Calculated properties

r2SCAN+rVV10 predicts that CaPtBi2 [P4/nmm] has a Pt-site V$_{zz}$ of 4.02 ×10²¹ V/m² and a η of the EFG at Pt of 0.00.
r2SCAN with spin–orbit coupling gives W$_2$MoTe$_4$Se$_2$ [P3m1] a spin-splitting energy ΔE (VB) of 480 meV.
r²SCAN gives Mg8AuAl2 [Immm] an Au-site V$_{zz}$ of -6.77 ×10²¹ V/m², a η of the EFG at Au of 0.51, a magnitude of e²qQ/h at the Au site of 89.6 MHz and a highest Au NQR frequency of 46.7 MHz.
r2SCAN with spin–orbit coupling gives MnNi$_6$Rh$_2$ [C2/m] a magnetic anisotropy constant K of 0.40 MJ/m³, a magnetocrystalline anisotropy energy of 0.038 meV per magnetic atom, a magnetic anisotropy field H$_K$ of 0.95 T, a dimensionless magnetic hardness (κ) of 0.67 and a BH_max limit of 224 kJ/m³.
r2SCAN+rVV10 predicts that Rb$_6$Cl$_5$ [C2/m] has a density of states effective mass for electrons of 2.0 mₑ, a conduction-band effective DOS at 300 K of 7.2e+19 cm⁻³, an energy separation to the next conduction band of the same spin of 0.90 eV, an effective mass (holes) of 2.9 mₑ, a hole density-of-states effective mass of 2.8 mₑ and a 300 K effective density of valence-band states N$_V$ of 1.1e+20 cm⁻³.
r2SCAN with HSE06 band edges predicts that Pb replacing Bi in Aurivillius-phase Bi$_2$W$_2$O$_9$ [Pbcn] (in the growth that favours it most) has a ΔH$_f$ (E$_F$ = E$_{VBM}$ + E$_g$/2) of 0.75 eV.
r2SCAN with spin–orbit coupling predicts that FeNi$_3$ [C2/m] has a magnetic anisotropy constant K of 0.18 MJ/m³, a magnetocrystalline anisotropy energy of 0.012 meV per magnetic atom, a magnetic anisotropy field H$_K$ of 0.33 T, a dimensionless magnetic hardness (κ) of 0.35 and a BH_max limit of 272 kJ/m³. Experiment gives FeNi3 (Pm-3m) a magnetic anisotropy constant of -0.0025 MJ/m³ (slowly cooled, ordered).
r2SCAN+U+rVV10 predicts that CrRhBr$_6$ [C2] has a 1D u$_{rms}$(Cr) at 298 K of 0.103 Å, a 1D u$_{rms}$(Rh) at 298 K of 0.096 Å and a 1D u$_{rms}$(Br) at 298 K of 0.119 Å.
r2SCAN with HSE06 band edges predicts that Nb replacing Hf in HfZr$_3$O$_8$ [I$\bar{4}$2m] has an E(+1/0) - E$_{VBM}$ of 4.27 eV, an E$_{CBM}$ - E(+1/0) of 1.56 eV and an E$_{CBM}$ - E(0/-1) of 1.20 eV.
r2SCAN with spin–orbit coupling predicts that NiRuIr4 [Pmmm] has a Ni orbital moment for magnetization along the c axis of 0.011 Bohr magnetons and an orbital moment μ$_L$ of Ni for b-axis magnetisation of 0.008 Bohr magnetons.
r2SCAN+rVV10 predicts that Rb2Nd2US6 [C2/m, no. 12] (remark: 4f levels left out) has a SOC-corrected formation energy of -2.026 eV/atom.
r2SCAN with spin–orbit coupling gives Hf$_2$Co$_2$Sn [Cmmm] a magnetic anisotropy constant K of 0.51 MJ/m³ and a magnetocrystalline anisotropy energy of 0.14 meV per magnetic atom.
HSE06 predicts that Br on a lattice site in diamond-cubic germanium has an E(+1/0) - E$_{VBM}$ of 0.49 eV and an E$_{CBM}$ - E(+1/0) of 0.28 eV.
r2SCAN with spin–orbit coupling predicts that CaMnPdAs$_2$ [I$\bar{4}$m2] has a Mn orbital moment for magnetization along the c axis of 0.013 Bohr magnetons, an As orbital moment for magnetization along the c axis of 0.001 Bohr magnetons, a m$_L$(Mn) with spins along the a direction of 0.015 Bohr magnetons and a m$_L$(As) with spins along the a direction of 0.002 Bohr magnetons.
r2SCAN+rVV10 predicts that MoS$_2$ monolayer/Ir(110) has a vacuum level shift on adding the 2D layer of 0.024 eV.
HSE06 with spin–orbit coupling gives holes in 10H-SiC [P3m1] a S at carrier concentration 1e+18 cm⁻³ and T = 300 K of 596 μV/K, a S at carrier concentration 1e+19 cm⁻³ and T = 300 K of 399 μV/K, a S at carrier concentration 1e+20 cm⁻³ and T = 300 K of 209 μV/K and a S at carrier concentration 1e+21 cm⁻³ and T = 300 K of 68 μV/K.
r2SCAN with HSE06 band edges predicts that Er replacing Si in zinc-blende GeSi (remark: 4f levels left out) has an E(+1/0) - E$_{VBM}$ of 0.22 eV, an E$_{CBM}$ - E(+1/0) of 0.88 eV, an E(0/-1) - E$_{VBM}$ of 0.47 eV and an E$_{CBM}$ - E(0/-1) of 0.63 eV.
DD-RSH-CAM predicts that Si replacing O in rutile titania [P4$_2$/mnm] (remark: this method failed its lab check on such levels) has an E$_{CBM}$ - E(+4/+3) of 0.62 eV.
r²SCAN predicts that the 193Ir Mössbauer spectrum of NiRh$_4$Ir [Cmc2$_1$] has a ΔE$_Q$(Ir) of 0.46 mm/s, an Ir-site V$_{zz}$ of 2.68 ×10²¹ V/m² and a η of the EFG at Ir of 0.89.
r²SCAN predicts that TaNbPt [Fmm2] has a Ta-site V$_{zz}$ of -4.22 ×10²¹ V/m².
r²SCAN predicts that NiSnOS [P-1] has a VB1–VB2 splitting in the spin channel of the VBM of 0.29 eV.
r2SCAN+rVV10 with HSE06 band edges predicts that Fd$\bar{3}$m MgAl$_2$O$_4$(100) on top of P4/nmm LiOH(001) (remark: this method missed its lab check) has a valence band offset of MgAl$_2$O$_4$ with respect to LiOH of 0.09 eV and a conduction band offset of MgAl$_2$O$_4$ with respect to LiOH of 1.17 eV.
r²SCAN gives Y$_2$PtCu [Pmc2$_1$] a Pt-site V$_{zz}$ of -21.2 ×10²¹ V/m² and a η of the EFG at Pt of 0.75.
r²SCAN gives Pt3Cu4Au [I4/mmm] an Au-site V$_{zz}$ of 14.3 ×10²¹ V/m², a η of the EFG at Au of 0.00, a magnitude of e²qQ/h at the Au site of 190 MHz and a highest Au NQR frequency of 94.8 MHz.
r2SCAN+rVV10 with HSE06 band edges gives Pm$\bar{3}$m PbTiO$_3$(110) on top of Pnnm FeSe$_2$(101) a valence band offset of PbTiO$_3$ with respect to FeSe$_2$ of -1.85 eV and a conduction band offset of PbTiO$_3$ with respect to FeSe$_2$ of -0.72 eV.
r²SCAN gives the 193Ir Mössbauer spectrum of ScIr$_2$Ga [P4/mmm] a ΔE$_Q$(Ir) of 3.07 mm/s, an Ir-site V$_{zz}$ of 19.5 ×10²¹ V/m² and a η of the EFG at Ir of 0.33.
r²SCAN predicts that Sm2ThS5 [Pnma] (remark: 4f levels left out) has a SOC-corrected formation energy of -2.357 eV/atom.
r2SCAN+rVV10 with HSE06 band edges gives P$\bar{6}$2m CaAgAs(10$\bar{1}$0) on top of P$\bar{3}$m1 Ag$_2$BaS$_2$(0001) (remark: this method missed its lab check) a conduction band offset of CaAgAs with respect to Ag$_2$BaS$_2$ of -0.43 eV.
r²SCAN predicts that Ti$_2$Mn$_2$CoIrSi$_2$ [P$\bar{4}$m2] has a Si-site V$_{zz}$ of 0.22 ×10²¹ V/m².
r2SCAN+rVV10 gives HgIn$_2$Se$_3$ [C2/m] a Hg-site V$_{zz}$ of -39.5 ×10²¹ V/m², a η of the EFG at Hg of 0.45, a magnitude of e²qQ/h at the Hg site of 370 MHz and a highest Hg NQR frequency of 191 MHz.
r²SCAN gives V$_2$RhAu [P4/mmm] a Rh-site V$_{zz}$ of 0.41 ×10²¹ V/m².
HSE06 with spin–orbit coupling predicts that positive charge carriers (holes) in Bi$_2$MgSe$_4$ [R$\bar{3}$m] has a maximum power factor per unit relaxation time (PF/τ) for Seebeck magnitudes ≥ 100 μV/K at 600 K of 6.8 ×10¹⁰ W/(m K² s).